Calculations on Ga interstitial migration in Ti2AlN (space group P6_3/mmc, #194) with RPBE on r²SCAN geometries (remark: not checked against measurements) yield an in-plane migration barrier, (001) plane of 0.13 eV, an upper bound on the 3D migration barrier of 7.64 eV and a formation energy of the highest transition state for Ga migration, referenced to bulk Ga of 1.86 eV. Calculations on Ir interstitial migration in Hf (space group P6_3/mmc, #194) with r2SCAN (remark: not checked against measurements; a lower path may be missing; activation energies built on it missed their lab check) yield a barrier to long-range 3D migration of 0.16 eV. Calculations on Ni interstitial migration in HfB2 (space group P6/mmm, #191) with HSE06 on r²SCAN geometries (remark: not checked against measurements; a hybrid on so coarse a k-mesh is unreliable in a metal) yield an in-plane migration barrier, (001) plane of 2.00 eV. Calculations on Rh diffusing by the vacancy mechanism in Ti (space group P6_3/mmc, #194) (on Ti's site, paired with a vacancy of Ti) with RPBE on r²SCAN geometries (remark: not checked against measurements; a lower path may be missing) yield a barrier to long-range 3D migration of 0.62 eV and a highest transition-state energy among the impurity hops, referenced to the ground-state impurity–vacancy complex of 0.63 eV. With RPBE, we obtain for diffusion of the interstitial F along the (211) twin boundary in C11b MoSi2 (remark: not checked against measurements; some host atoms leave their sites in the lowest form) a [1-20] migration barrier of 1.09 eV, a [21-5] migration barrier of 1.09 eV, an excess migration barrier over bulk for the easiest direction of 0.80 eV and a migration barrier in the easiest direction minus the bulk's, plus the segregation energy of -2.02 eV. With r2SCAN, we obtain for migration of the Pt_Ti–V_Ti pair in Ti2CN (space group I4_1/amd, #141) (an ordered alloy) (remark: not checked against measurements; activation energies built on it missed their lab check) a barrier to long-range 3D migration of 3.72 eV and a highest transition-state energy among the impurity hops, referenced to the ground-state impurity–vacancy complex of 1.77 eV. With optB86b-vdW on r²SCAN geometries, we obtain for Os interstitial migration in Mo2N (space group I4_1/amd, #141) (remark: not checked against measurements; the host's order may not be its lowest; the perfect host can distort, which makes this less sure; a lower, disordered structure isn't counted) a barrier to long-range 3D migration of 1.10 eV and a formation energy of the highest transition state for Os migration, referenced to bulk Os of 7.21 eV. Calculations on diffusion of the pair of substitutional W and a vacancy on Si sites along the (011) twin boundary in MnP-type NiSi with r2SCAN (remark: not checked against measurements; a path might leave an antisite behind) yield a [100] migration barrier of 1.76 eV, a [01-1] migration barrier of 1.76 eV, an excess migration barrier over bulk for the easiest direction of 0.51 eV and a migration barrier in the easiest direction minus the bulk's, plus the segregation energy of -0.14 eV. With optB86b-vdW on r²SCAN geometries, we obtain for Ir interstitial migration in Ta (space group P4_2/mnm, #136) (remark: not checked against measurements; activation energies built on it missed their lab check) a migration barrier E_m (∥ [001]) of 0.82 eV and a barrier to long-range 3D migration of 1.15 eV. With optB86b-vdW on r²SCAN geometries, we obtain for Zn migration by the interstitial mechanism in V2AlC (space group P63/mmc) (remark: not checked against measurements) an in-plane migration barrier, (001) plane of 0.42 eV, an upper bound on the 3D migration barrier of 6.80 eV and a formation energy of the highest transition state for Zn migration, referenced to bulk Zn of 3.11 eV. Calculations on Be interstitial migration in Pd2Si (space group P-62m, #189) with optB86b-vdW on r²SCAN geometries (remark: not checked against measurements) yield a barrier to long-range 3D migration of 1.67 eV and a formation energy of the highest transition state for Be migration, referenced to bulk Be of 1.58 eV. Calculations on Pd interstitial migration in θ-Al2O3 (path: the lowest for long-range travel along one line, charge 0) with PBEsol (remark: not checked against measurements) yield a migration energy of 0.32 eV, a volume of migration, defined as +∂E_m/∂p of -1.3 Å³, a rate of change of the diffusion barrier with equibiaxial tensile strain in the (001) plane of 9 meV/% and a slope of the hopping barrier versus tensile strain for uniaxial loading along [100] of -8 meV/%.